Calculated properties

Formula	Symmetry	Case	Functional	Remark	Result	measured
HgGeCl₆	-	nanosheet	PBE+D3	-	ionization energy 7.4 eV	-
SnZnSe2	R3m	sheet, 1 layer	LDA	doubtful	electron affinity 5.2 eV	-
rock-salt AlN	-	-	LDA	-	highest zone-centre vibration of the computed cell 736.5 cm⁻¹	-
Hf₄P₂Se₃SCl₂	-	nanosheet	PBEsol	-	calculated band gap 0.2 eV	-
WSeTe	P-3m1	nanosheet, 1L	HSE06@PBE	-	calculated smallest direct gap 2.016 eV	-
zinc-blende SiGe	-	(110) facet, 11.8-Å-thick slab passivated with hydrogen	HSE06@PBE	-	calculated band gap 1.6 eV	Si0.5Ge0.5 (alloy, amorphous): optical gap = 1.43 eV (film, hydrogenated a-Si,Ge:H, about 50 at.% Ge, magnetron sputtered, Tauc plot)
SnSiO₄	P2₁2₁2	(010) facet, d_slab = 7.4 Å	PBEsol	-	electron affinity 5.4 eV	-
lithium zinc silicide (Li₂ZnSi₃)	P3m1	(11-20) facet, d_slab = 4.1 Å	PBEsol	-	ionization energy 3.9 eV	-
ZrSnS₂Se₂	Pm	nanosheet, 1L	r2SCAN	-	work function 6.1 eV	-
Ga₃Te₂Se	Cm	As(Te) (site 1 of 4), 8.33% As doping	PBE+D3(BJ)	-	lattice constant a 16.57 Å; lattice constant b 4.012 Å; lattice constant c 10.24 Å; mean distance from the doped site to its 3 nearest neighbours 2.463 Å; change in volume per atom -1.617 %	-
Si₂CGe	P3m1	Sb(Ge), 1/9 substitution	PBEsol	-	density of states within about 0.4 eV of the Fermi level 0.258 states/eV per atom	-
Ti₄VCN₄	Immm	(001) facet, d_slab = 22.3 Å	PBEsol	-	mean distance to the nearest neighbour 2.064 Å; distance between the film's outermost nuclei 20.73 Å; shortest distance between two atoms 1.951 Å	-
HfTiSe4	P-3m1	neutral O interstitial, 24-atom cell	PBEsol	-	density of states within about 0.4 eV of the Fermi level 0.289 states/eV per atom	-
YSc2In2N5	R3m	C substituting for N (site 3 of 5), 20% C	PBE	-	lattice constant a 3.333 Å; lattice constant c 40.71 Å; mean distance from the doped site to its 6 nearest neighbours 2.434 Å; change in volume per atom 2.323 %	-
niobium oxide (Nb₂O₅)	Pmmn	(010) facet, d_slab = 19.3 Å	PBEsol	-	electron affinity 4.6 eV	Nb2O5 (phase not stated): electron affinity = 4.25 eV
Sc3Al2N5	C2/m	C substituting for N (next to 4 Al and 2 Sc), 1 in 15	PBEsol	doubtful: the moment doesn't fit the electron count, so bands are partly filled on this k-mesh	net spin moment of the cell 0.777 μB; largest spin moment on one atom 0.217 μB	-